Calculated properties

| Compound | Space group | System | Functional | Remark | Energy of formation [eV] |
|---|---|---|---|---|---|
| Zr₂VCN₂ | #156 | neutral C vacancy (Vac_C), 24-atom supercell, elemental reference states | r²SCAN | doubtful: the cells may be in different spin or electronic states, so their differences needn't come from the stated change | 0.89 |
| Zr3Pd2Zn | P4mm | neutral Pd vacancy (13-fold site), 24-atom cell, from the pure elements | PET-OMAD-S (machine-learned potential) | - | 2.02 |
| ordered Hg₀.₁₂₅Zn₀.₈₇₅S | #8 | neutral H at an interstitial site (Hᵢ), 32-atom supercell, elemental reference states | r²SCAN | - | 1.84 |
| YNi₂Al₃ | #191 | neutral Y vacancy (VY) (18-fold site), 36-atom supercell, elemental reference states | r²SCAN | - | 4.35 |
| Ba₂LaNbO₆ | #87 | neutral O vacancy (VO) (6-fold site), 40-atom supercell, elemental reference states | PBEsol | - | 6.33 |
| ZnAl₂Se₃Te | #1 | neutral Te vacancy (VTe), 35-atom supercell, elemental reference states | WC | doubtful: it includes the strain energy of another functional's geometry | 2.73 |
| MgHf12Al3 | P4/mmm | neutral Hf interstitial, 32-atom cell, from the pure elements | r2SCAN+SOC | doubtful: it includes the strain energy of another functional's geometry | 4.92 |
| TaNbSi₂P₂ | #99 | neutral Ta vacancy (VTa), 24-atom supercell, elemental reference states | PBEsol | - | 4.36 |